Simulation summary

Tersoff (force field) run on orthorhombic tridymite (silicon dioxide) in C222_1, +0.75% [100] uniaxial strain finished: strain energy = 0.203 meV/atom, applied uniaxial stress (σ > 0 for tension) = 0.548 GPa
MEAM (force field) run on Cr3Si-type PtTi3, +3% [111] uniaxial strain finished: strain energy = 4.488 meV/atom, applied uniaxial stress (σ > 0 for tension) = 3.012 GPa
PBE+D4 run on ordered InTe0.5Se0.5 in Cm, -0.8% [100] uniaxial strain finished: strain energy = 0.303 meV/atom, applied uniaxial stress (σ > 0 for tension) = -0.376 GPa
DFT (PBE) run on CdHgTe2 in P3m1, +1.2% uniaxial strain along [1-100] finished: strain energy = 0.465 meV/atom, applied uniaxial stress (σ > 0 for tension) = 0.411 GPa
DFT (PBE) run on rhombohedral barium titanium oxide, -2% [0001] uniaxial strain finished: strain energy = 3.718 meV/atom, applied uniaxial stress (σ > 0 for tension) = -4.246 GPa
MACE-MPA-0+D3(BJ) (machine-learned potential) run on Sc2YN3 in C2/m, (001)-plane biaxial strain: +0.5% finished: strain energy = 0.832 meV/atom, half-trace of the in-plane stress tensor (compression negative) = 2.146 GPa
DFT (PBE) run on Ga5InP5As in P3m1, +2% [0001] uniaxial strain finished: strain energy = 3.744 meV/atom, applied uniaxial stress (σ > 0 for tension) = 2.685 GPa
r2SCAN meta-GGA run on ordered In0.5Al0.5N in P3m1, +1.5% [0001] uniaxial strain finished: strain energy = 2.700 meV/atom, applied uniaxial stress (σ > 0 for tension) = 4.564 GPa
CHGNet 0.3.0 (machine-learned potential) run on NiFeB2 in Pmn2_1, -0.75% [100] uniaxial strain finished: strain energy = 0.227 meV/atom, applied uniaxial stress (σ > 0 for tension) = -0.971 GPa
DFT (PBEsol) run on Ge2SbAlS5, 2D form, in-plane strain: +1.6%, biaxial finished: strain energy = 3.853 meV/atom, average in-plane stress (tensile positive) = 3.107 N/m
SevenNet-l3i5 (machine-learned potential) run on ordered In0.2Ga0.8As in I-4m2, (110)-plane biaxial strain: -3% finished: strain energy = 12.14 meV/atom, half-trace of the in-plane stress tensor (compression negative) = -2.626 GPa
WC run on ordered Mg0.5Zn0.5O in R3m, (0001)-plane biaxial strain: +1% finished: strain energy = 1.878 meV/atom, half-trace of the in-plane stress tensor (compression negative) = 2.351 GPa
PET-OMat-S (machine-learned potential) run on SnPb3Se4 in P4/mmm, +2.4% [110] uniaxial strain finished: strain energy = 4.970 meV/atom, applied uniaxial stress (σ > 0 for tension) = 2.153 GPa
DFT (PBE) run on ordered In0.75Ga0.25N in P3m1, (0001)-plane biaxial strain: -1% finished: strain energy = 2.503 meV/atom, half-trace of the in-plane stress tensor (compression negative) = -2.580 GPa
Buckingham (force field) run on anatase (titania), biaxially strained by -3% in the (110) plane, cell otherwise fixed finished: strain energy = 24.79 meV/atom, half-trace of the in-plane stress tensor (compression negative) = -12.46 GPa
DFT-LDA run on ordered ZnSn0.5Ge0.5O3 in R3, (0001)-plane biaxial strain: +2.4% (remark: doubtful) finished: strain energy = 14.79 meV/atom